DFT results

Calculations on MoWO₆ (P4/mmm, no. 123) (+1.5% biaxial strain in the (001) plane) with PBE yield an E_strain of 10.86 meV per atom and an average of the two in-plane principal stresses (tension taken as positive) of 8.316 GPa. Calculations on Ta₆BSi₂ (P6̄2m, no. 189) with SevenNet-l3i5 (machine-learned potential) yield a modulus of rigidity (Hill average) of 90.96 GPa, a Hill-averaged Young's modulus of 238.9 GPa, an elastic stiffness constant C11 of 333.1 GPa, an elastic stiffness constant C12 of 170.2 GPa, an elastic stiffness constant C13 of 153.5 GPa and an elastic stiffness constant C33 of 301.7 GPa. Calculations on titanium(IV) sulfide (P3̄m1, no. 164) (+1.5% uniaxial strain along [11-20]) with LDA (remark: doubtful) yield a DOS within ~0.2 eV of E_F of 0.197 states/eV per atom. Calculations on dolomite-type MgCdC₂O₆ (R3̄, no. 148) (+3.6% shear strain between [1-100] and [0001]) with PBE (remark: doubtful) yield a hole eff. mass (directional harmonic avg.) of 2.908 mₑ. Calculations on Si₄Ge₃Sn (Pm, no. 6) with PET-OMat-S (machine-learned potential) yield an atomic volume of 23.3 A^3/atom. Calculations on Ti₂CO (R3̄m, no. 166) (+2% biaxial strain in the (11-20) plane) with PBEsol yield an atomic volume of 10.1 A^3/atom. With PBEsol, we obtain for monoclinic hafnium dioxide (remark: doubtful; without LO-TO splitting) a highest optical phonon frequency at Γ of 768 cm-1. Experimentally, it has a highest zone-centre phonon of 774 cm⁻¹ (monoclinic, highest Raman-active mode, Raman spectroscopy). With r²SCAN, we obtain for WTiO₄ (Pmn2₁, no. 31) (remark: doubtful: the average over energy may be far from the value at the Fermi level itself, and can even change the other way) a DOS within ~0.4 eV of E_F of 0.405 states/eV per atom. With PBE, we obtain for PbAl₂TiO₆ (R32, no. 155) an atomic volume of 10.6 A^3/atom. With PBE, we obtain for CrWB₂ (Amm2, no. 38) (+1.2% biaxial strain in the (100) plane) a DOS within ~0.2 eV of E_F of 0.587 states/eV per atom and an avg. Fermi velocity v_F of 4.110 10⁵ m/s. With PBEsol, we obtain for SrBiCuS₃ (Cmcm, no. 63) an atomic volume of 21.9 A^3/atom. With r²SCAN, we obtain for Cu2InAlO4 (Imm2) (+1% biaxial strain in the (100) plane, other dimensions held) a calculated electronic band gap of 1.06 eV.